Compound, System, Method, Remark, Result
hydroxylated w-ZnO(0001) with a bridging OH coverage of 5.6 nm⁻², "surface Zn atom (bonded to 3 O, and to O of the adsorbate; 1.2 Å below the adsorbate-free surface's top heavy atom; one of 2 alike) beside intact adsorbed H2O2, surface concentration Γ = 0.92 nm⁻²", r²SCAN ΔSCF on r²SCAN+rVV10 geometries, "the slab has an unscreened polarization field; the slab's own field lowers the top's lines by roughly 0.2 eV against the substrate's; its calibration, in a metal, may not carry over; at best metastable, as a reacted form is lower; a bond of the surface opens", "Zn 2p3/2 core-level binding energy (CLBE, from the surface's pre-adsorption vacuum level, aligned to one measured peak) 1024.20 eV"
"Ru(0001), with a quarter layer of O in hcp hollows (2×2)", "Zn atom (bonded to 2 C, and to Ru of the surface) of intact adsorbed ZnMe2, coverage 0.99 per nm²", RPBE ΔSCF on r²SCAN+rVV10 geometries, "its lab check passed, but had no case like this; its calibration, in a metal, may not carry over; at best metastable, as a reacted form is lower", "Zn 2p3/2 binding energy (referenced to the Fermi level, calibrated to one measured line) 1021.29 eV"
amorphous InGaZnO4 with 6.9 OH groups/nm², "surface Zn atom (bonded to 3 O, and to C of the adsorbate; 0.7 Å below the adsorbate-free surface's top heavy atom) beside intact adsorbed Pt(MeCp)Me3, surface concentration Γ = 0.86 nm⁻²", r²SCAN ΔSCF on r²SCAN+rVV10 geometries, "its lab check passed, but had no case like this; one small patch, and a learned potential made the glass; the surface is metastable, as it has a lower form; partly dissociated, with a bond stretched by over 18%; its calibration, in a metal, may not carry over; a bond of the surface opens", "Zn 2p3/2 core-level binding energy (CLBE, from the surface's pre-adsorption vacuum level, aligned to one measured peak) 1026.38 eV"
bare zinc-blende ZnS(110), "surface Zn atom (bonded to 3 S, and to O of the adsorbate; 0.3 Å below the adsorbate-free surface's top heavy atom) beside intact adsorbed acetic acid, surface concentration Γ = 0.82 nm⁻²", r²SCAN ΔSCF on r²SCAN+rVV10 geometries, "its lab check passed, but had no case like this; its calibration, in a metal, may not carry over", "Zn 2p3/2 core-level binding energy (CLBE, from the surface's pre-adsorption vacuum level, aligned to one measured peak) 1027.12 eV"